First-principles data

Within DFT (r2SCAN), an O atom (bonded to 2 Ga and 1 Zn; 3.25 Å from the defect) at interstitial H (charge -1; as a hydroxyl; nearest metals Zn at 2.4 Å, Ga at 2.4 Å, Ga at 2.5 Å, In at 2.7 Å and Zn at 2.7 Å) in amorphous InGaZnO4 (cooled at 270 K/ps) (remark: not checked against measurements; a learned potential made the glass; the structure isn't a minimum in HSE06; it may ionize in a larger cell; metals trap two of the electrons, and in HSE06 such forms are almost never as stable as charge +1; without the cell's charged background, about 0.2 eV higher per unit of positive charge; with the core hole its sign may differ) is found to have an initial-state O 1s binding-energy shift (relative to its element's mean in the defect-free film) of 0.23 eV and an initial-state O 1s binding-energy shift (relative to the same atom without the defect) of 0.02 eV.